First-principles data

DFT-r2SCAN run on K3PO4 (space group #121) finished: formation enthalpy = -2.3 eV/atom [expt.: K3PO4 (Pnma): formation enthalpy = -1950.2 kJ/mol (298.15 K)]
DFT-PBE run on K3MoN3 (space group C2/m) finished: net spin moment = 0.0 μB per atom
DFT-r2SCAN run on ScCu5 (space group #216) finished: net spin moment = 0.0 μB per atom
r²SCAN+U run on SmCrTeO6 (space group P-31c) finished: density ρ = 6.17 g/cm3, energy above the lowest-energy combination of other phases = -16 meV/atom
r²SCAN+rVV10 run on rock-salt LiBr (space group #225) finished: computed band-gap energy = 5.9 eV [expt.: band gap = 7.95 eV (NaCl structure)]
DFT-r2SCAN run on KIr2B (space group #123) finished: formation enthalpy = 0.4 eV/atom
r²SCAN+rVV10 run on vacancy-ordered double perovskite Rb2ZrCl6 (space group #225) finished: density ρ = 3.10 g/cm3, energy above the lowest-energy combination of other phases = -133 meV/atom, energy of cohesion = 4.07 eV/atom [expt.: density = 2.94 g/cm³ (298 K)]
r²SCAN+D4 run on C5H4OS2 (space group #2) finished: density ρ = 1.60 g/cm3
r²SCAN+U+rVV10 run on CuCoI3 (space group #173) finished: largest atom-resolved magnetic moment = 2.57 μB, μ_0M_s = 0.00 T, energetic preference for ferromagnetism over the lowest-lying alternative ordering = -10 meV per magnetic atom
DFT-PBE run on LaIrSb (space group #129), non-spin-polarized finished: density ρ = 10.24 g/cm3, energy of cohesion = 5.45 eV/atom, electronic density of states at the Fermi level N(EF) = 1.30 per eV per atom
r²SCAN+rVV10 run on EuBi3O4Cl3 (space group #107) finished: computed band-gap energy = 0.0 eV
PBEsol+DMFT at 600 K, paramagnetic run on CsCoCl4 (space group I41/a), double counting: following, kelvin: 600 finished: largest screened local moment along one axis from paramagnetic DMFT = 3.7 μB, maximum DMFT instantaneous local moment √⟨m_z²⟩ = 3.72 μB
DFT-PBE run on CaPt2Al3 (space group P6/mmm) finished: formation enthalpy = -0.9 eV/atom
DFT-PBE run on BaNdV2O6 (space group #123) (remark: 4f moments left out) finished: largest atom-resolved magnetic moment = 0.98 μB, μ_0M_s = 0.00 T, Fermi-level spin polarization magnitude = 0.0 %, energetic preference for ferromagnetism over the lowest-lying alternative ordering = -67 meV per magnetic atom
r²SCAN+U run on Lu4CuFe3O12 (space group P-1) finished: net spin moment = 0.1 μB per atom
r²SCAN+D4 run on CH3SBr (space group #4) finished: density ρ = 2.31 g/cm3, energy above the lowest-energy combination of other phases = 91 meV/atom
r²SCAN+U run on tavorite-type NaFe(SO4)F finished: net spin moment = 0.0 μB per atom
DFT-HSE06 run on brannerite-type CdV2O6 (space group #12) finished: computed band-gap energy = 3.6 eV
DFT-PBE run on beta-LiAl (space group #227) finished: volume = 16 Å³/atom
a learned potential, on a structure that the potential relaxed and DFT didn't run on Li2Mn2O5 (space group P-1) finished: MLIP-relaxed volume (no DFT relaxation) = 9.01 Å³/atom, energy of formation ΔEf from a machine-learned interatomic potential at the geometry optimized with that potential rather than DFT = -2.055 eV/atom, ML-potential decomposition energy (negative if stable, structure relaxed by the potential and not by DFT) = 55 meV/atom
r²SCAN+rVV10 run on Cs2KP (space group #194) finished: formation enthalpy = -0.4 eV/atom
r²SCAN+U+rVV10 run on MnPO4 (space group C2/c) finished: largest atom-resolved magnetic moment = 3.35 μB, μ_0M_s = 0.00 T, energetic preference for ferromagnetism over the lowest-lying alternative ordering = -5 meV per magnetic atom
r²SCAN+rVV10 run on PH5Cl4 (space group #8) finished: net spin moment = 0.0 μB per atom
DFT-r2SCAN run on Sr2NiO3 (space group #63) finished: net spin moment = 0.0 μB per atom
DFT-r2SCAN run on ThFe12 (space group #191) finished: density ρ = 8.55 g/cm3, energy above the lowest-energy combination of other phases = 98 meV/atom, energy of cohesion = 4.66 eV/atom, electronic density of states at the Fermi level N(EF) = 0.49 per eV per atom
DFT-r2SCAN run on EuIr4Si2 (space group #65) finished: net spin moment = 1.0 μB per atom
DD-r²SCANH with spin-orbit coupling run on RaBa2Cl6 (space group #164) finished: difference between the lowest direct and fundamental band gaps (E_dir − Eg) in DD-r2SCANH = 0.06 eV
DFT-HSE06 run on CdVO3Cl (space group #12) finished: computed band-gap energy = 3.7 eV
DFT-r2SCAN run on MnBe3 (space group #194) finished: density ρ = 3.78 g/cm3, energy above the lowest-energy combination of other phases = 73 meV/atom, energy of cohesion = 3.76 eV/atom, electronic density of states at the Fermi level N(EF) = 0.29 per eV per atom
DFT-r2SCAN run on K2BeF4 (space group #227) finished: computed Eg (direct) = 6.87 eV
DFT-PBE run on Rb2LiYF6 (space group Fm-3m) finished: net spin moment = 0.0 μB per atom
DFT-HSE06 run on SrWO4 (space group #141) finished: computed Eg (direct) = 6.23 eV, density ρ = 5.44 g/cm3, energy above the lowest-energy combination of other phases = 27 meV/atom [expt.: SrWO4 (scheelite, I41/a): density = 6.35 g/cm³ (calculated from X-ray cell)]